Calculated properties

HfScCu2Si2 in P21/m (+2.4% biaxial strain in the (100) plane) was studied in r2SCAN, where its lattice constant a equals 6.376 angstrom, its b lattice parameter equals 4.021 angstrom, its lattice constant c equals 7.374 angstrom, its mass density equals 7.145 g/cm^3, its mean nearest-neighbour distance equals 2.537 angstrom and its minimum distance from Cu to its nearest neighbors equals 2.410 angstrom. Within WC, VPd3 in Fmmm (+2% biaxial strain in the (001) plane) is found to have a near-Fermi-level density of states (DOS, window half-width ≈ 0.4 eV) of 0.868 states/eV per atom and a maximum site-projected spin moment of 0.887 Bohr magnetons. Within rVV10, C10H10Br2N2 in P-1 (at 3 GPa) is found to have an average volume per atom of 10 Å³/atom. Within HSE06, NbSn2S3Se3 in R3 (at 2 GPa) is found to have a calculated bandgap energy of 0.0 eV. Sc2H2FBr3 in P3m1 was studied in rev-vdW-DF2, where its average volume per atom equals 17 Å³/atom. TaNbO5 in Pm (+1.6% biaxial strain in the (001) plane) was studied in PBEsol (remark: doubtful), where its harmonic mean of the directional hole effective masses equals 2.195 mₑ. ScTiHfN in P-3m1 was studied in PET-MAD-S 1.6 (machine-learned potential), where its bulk modulus B equals 124 GPa. Within PBEsol+DMFT, Ru2Ni3Al3Si2 in Amm2 is found to have a max. long-lived d moment (PM state) of 0.026 Bohr magnetons, a largest instantaneous d-shell moment m_inst of 1.372 Bohr magnetons and a mass enhancement m*/m of 1.123.